aqueous-phase Ge–F scission of Ge(OH)3-F by HF, 3 further explicit waters, etchant at 1 mol/L, associative path | ωB97M-V/SMD//B3LYP-D4 (remark: this method missed its lab check; the change with temperature is unreliable) | largest free energy barrier at 80 °C measured from the reactants or any preceding minimum: 36.2 kJ/mol | common logarithm of the transition-state theory (TST) rate per bond per second in 1 molar etchant at 80 °C: 7.5